At the DFT (PBEsol) level, Zr2In2CN3 (space group P4/mmm) shows a DOS within ~0.4 eV of EF of 0.175 states/eV per atom.

According to DFT (PBEsol), the (010) face of Li₂ScBiS₄ (space group C2/m, No. 12) (9.4 Å thick) has an avg. NN distance rNN of 2.477 angstrom, a slab thickness between the outermost nuclei of 7.973 angstrom and a minimum interatomic distance of 2.332 angstrom.

According to r2SCAN meta-GGA, Fe₃Co₃PdPt₂Ni₃ (space group Pm, No. 6) has a net spin moment of 1.4 μB per atom.

According to DFT (PBEsol), the (010) face of Ca₂Ge₂Se₃Te₃ (space group Cm, No. 8) (9.6 Å thick) has an ionization potential of 4.8 eV.

According to DFT (PBE), SnSi3Ge4 (space group P3m1) has a DOS within ~0.4 eV of EF of 0.092 states/eV per atom.

At the r2SCAN meta-GGA level, a nitrogen-for-oxygen substitution (NO) (site 4 of 4) in BaSrTi₂O₆ (space group Amm2, No. 38) (16.7% N substitution) shows a theoretical largest energy gap near the Fermi level of 0.965 eV and a theoretical E_LUMO − E_HOMO of 0.000 eV. In experiments on Ba0.5Sr0.5TiO3 (alloy, Pm-3m), the optical gap is 3.2 eV (film, spin-coated at 8000 rpm on Si, annealed at 850 C, Tauc plot from reflectance).

According to DFT (PBE), AlCu (space group R-3m) has a DOS within ~0.2 eV of EF of 0.311 states/eV per atom and a Fermi-surface average of vF of 9.534 10⁵ m/s.

At the PET-MAD-S 1.6 (machine-learned potential) level, the (110) face of BeZnSe₂ (space group I-42d, No. 122) (7.8 Å thick) shows an E_surf of 0.5 J/m².

According to WC, CdZnO₂ (space group P-4m2, No. 115) has a bulk modulus B0 of 127 GPa.

According to r2SCAN meta-GGA, Mn substituting for Fe in tetragonal Fe2B (space group I4/mcm) (1 in 16) has an energy of substitution of 0.0 eV.

At the DFT (PBE) level, the (100) face of CeAsS (space group P4/nmm, No. 129) (5.9 Å thick) shows a net spin moment of 0.1 μB per atom.

At the DFT (PBEsol) level, the (010) face of Hf₃Zr₂N₅ (space group Immm, No. 71) (4.5 Å thick) shows an E_surf of 1.7 J/m².

According to DFT (PBEsol), ScIn₃Ga₄N₈ (space group P1, No. 1) has an effective mass of electrons of 0.13 m₀.

According to DFT (PBEsol), YNbO₄ (space group P2/c, No. 13) has an effective mass of electrons of 1.81 m₀.

At the PET-OMat-S+D3(BJ) (machine-learned potential) level, CsRb₃WSeO₆ (space group P3, No. 143) shows an elastic stiffness constant C44 of 5.28 GPa, a Γ-point frequency of the computational cell's topmost phonon branch of 868.5 cm-1, an energy relative to the composition-weighted average of Cs₄WSeO₆ and Rb₄WSeO₆ in their P3 forms of 5.910 meV/atom, a ν (Hill average) of 0.356, a speed of sound (longitudinal, polycrystalline) of 2.647 km s⁻¹ and a vt (polycrystal) of 1.253 km s⁻¹.

According to DFT (PBEsol), Mo substituting for Nb (site 1 of 2) in LaYNb2O8 (space group C2) (1 in 4) (remark: doubtful) has a highest spin magnetic moment among all atomic sites of 0.715 μB.